Computed values

With HSE06, we obtain for Rb2K2AuBr2Cl [P2/m] a calculated minimum vertical band gap of 3.732 eV.

Calculations on Na2SiN2 [C2/m] with LDA yield a cell volume per atom of 14.5 Å³/atom.

With r2SCAN, we obtain for Cu8AgAu [P2/m] a mean distance between the copper site and the 12 closest atoms of 2.615 Å.

With MACE-MPA-0 (machine-learned potential), we obtain for Al4W5 [I4/mmm] (remark: doubtful: the cell is unstable against strain in DFT) an elastic stiffness coefficient c11 of 217.9 GPa, an elastic stiffness coefficient c12 of 258.9 GPa, an elastic stiffness coefficient c13 of 188.4 GPa, an elastic stiffness coefficient c33 of 312.3 GPa and an elastic stiffness coefficient c44 of 97.49 GPa.

Calculations on Cd1 Hg1 Mg1 S3 [C222_1] with r2SCAN+rVV10 yield a calculated E_gap of 1.48 eV.

Calculations on Ag2S3 [R-3m] (at 7.5 GPa) with r2SCAN+D3(BJ) yield a cell volume per atom of 16.4 Å³/atom.

Calculations on ordered SnTe0.25S1.75 [P3m1] ((0001) in-plane biaxial strain of +3%, no out-of-plane cell relaxation) with GW (G0W0@r2SCAN) yield a calculated E_gap of 1.73 eV.

With PBEsol, we obtain for F3 K1 Pt1 [Pm-3m] a formation enthalpy of -1.55 eV/atom.

Calculations on C3 Cr2 Y2 [C2/m] (under biaxial strain of -1% in the (001) plane) with MS-B86bl yield a cell volume per atom of 13.3 Å³/atom.

Calculations on Cu1 S2 Tl1 [P-4m2] with WC yield a compression modulus of 64 GPa.

With HSE06, we obtain for ordered In0.5Ga0.5Se [P4_2/m] a calculated E_gap of 2.07 eV.

Calculations on Al1 Cd1 Cu1 S3 [Cm] with SOGGA11-X yield a calculated E_gap of 4.02 eV.

With optB88-vdW, we obtain for F6 H1 Pd1 [C2/m] ((001) in-plane biaxial strain of +1.5%, no out-of-plane cell relaxation) an E(ε) − E(0) of 0.947 meV per atom and a mean in-plane normal stress in the tension-positive convention of 0.737 GPa.

With PET-MAD-S 1.6 (machine-learned potential), we obtain for RuTi4Al5 [P4/mmm] a G_VRH of 73.15 GPa, an isotropic Young's modulus in the Voigt–Reuss–Hill (VRH) scheme of 182.3 GPa, an elastic stiffness coefficient c11 of 216.5 GPa, an elastic stiffness coefficient c12 of 52.80 GPa, an elastic stiffness coefficient c13 of 92.06 GPa and an elastic stiffness coefficient c33 of 171.0 GPa.

Calculations on Mg3 Se7 Zn4 [R3m] with HSE06 yield a formation enthalpy of -1.10 eV/atom.

With MS2, we obtain for Mg2 O5 Te1 [C2/c] a calculated E_gap of 3.05 eV.

With PET-MAD-S 1.6+D3(BJ) (machine-learned potential), we obtain for ordered SnSe1.25S0.75 [Pm] (remark: without LO-TO splitting) a maximum zone-center phonon frequency (no LO-TO splitting) of 324 cm-1.

With PBEsol+SOC, we obtain for Al2 Fe1 Ni1 [P4/mmm] a density of states within about 0.2 eV of the Fermi energy of 0.563 states/eV per atom.

Calculations on Co1 Ni1 Ru3 Si5 [P4mm] (P = 8 GPa) with PBEsol yield a cell volume per atom of 11.3 Å³/atom.

With RS-DDH, we obtain for Ge1 S2 [I-42d] (uniaxial [001] strain of +3%) a calculated E_gap of 4.08 eV. Experimentally, unstrained Ge1 S2 (amorphous, glass) has an optical gap of 3.2 eV (approximate).

Calculations on W1 Y2 [I4/mmm] (P = 4 GPa) with r2SCAN yield a cell length a of 3.296 Å, a lattice constant c of 13.70 Å, a density of 8.075 g/cc, an average distance from each atom to its closest neighbor of 2.986 Å, a shortest center-to-vertex distance in the Y coordination polyhedron of 2.986 Å and a maximum first-shell bond length around yttrium of 2.986 Å.

Calculations on Ti [Fm-3m] with WC yield a density of states within about 0.2 eV of the Fermi energy of 1.736 states/eV per atom and an average band velocity magnitude at E_F of 3.378 10⁵ m/s.

Calculations on C3H9IPb [P21/m] with r2SCAN+D3(BJ) (remark: doubtful) yield a m_h* (harmonic average over directions) of 2.600 m_0.

With PET-OMat-S (machine-learned potential), we obtain for Fe3 Mn1 Si4 [R3] a G_VRH of 138.8 GPa, an isotropic Young's modulus in the Voigt–Reuss–Hill (VRH) scheme of 342.1 GPa, an elastic stiffness coefficient c11 of 412.1 GPa, an elastic stiffness coefficient c12 of 122.3 GPa, an elastic stiffness coefficient c13 of 111.3 GPa and an elastic stiffness coefficient c33 of 401.0 GPa.